Formula, Case, Functional, Remark, Result
interstitial nitrogen impurity at the [001]-axis Σ5 (310) symmetric tilt boundary in Cu3Au-type Al3Sc, 0.95 at/nm² of solute, PBEsol + Landauer transport, the same calculation in r2SCAN missed its lab check on pure metals' clean boundaries; may not be converged, "ΔγGB (specific resistance change from the clean GB) 0.080 fΩ m²; resistance-area product 1.84 fΩ m²; ⟨R⟩, average electron reflection probability 51.6 %; G/A (Landauer) 0.2812 ×10¹⁵ S/m²"
individual Ti adatom on the Ru(0001) slab with all fcc sites occupied by H atoms, -, transition-state theory on r2SCAN+rVV10, this method missed its lab check on barriers; it has partly or wholly broken a bond of the surface, adatom hop rate per path along the easy diffusion direction at 25 °C 710 s⁻¹; adatom hop rate per path along the easy diffusion direction at 100 °C 65000 s⁻¹; adatom hop rate per path along the easy diffusion direction at 250 °C 1.1e+07 s⁻¹; adatom hop rate per path along the easy diffusion direction at 400 °C 2e+08 s⁻¹
"Si–Tc pair (neutral atoms, isolated)", lowest-lying electronic state obtained, scalar-relativistic r2SCAN, -, E(HOMO) at a distance of 0.5 Å -4.02 eV; E(HOMO) at a distance of 0.6 Å -4.11 eV; E(HOMO) at a distance of 0.7 Å -3.76 eV; E(HOMO) at a distance of 0.8 Å -3.60 eV; E(HOMO) at a distance of 0.9 Å -3.60 eV; E(HOMO) at a distance of 1 Å -3.74 eV
elementary step CH2NH2* → CH2* + NH2* on Ni-terminated δ-phase Ni2Si(100) (b < a < c setting), -, harmonic transition-state theory on optB88-vdW//rev-vdW-DF2, the same calculation in rev-vdW-DF2 missed its lab check on barriers, "log10(kf/s⁻¹) at 200 °C 1.9; log10(kf/s⁻¹) at 300 °C 4.0; log10(kf/s⁻¹) at 400 °C 5.4; log₁₀(k_−1/s⁻¹), reverse step, per site with θ = 1 for each reacting adsorbate, T = 300 °C 1.2"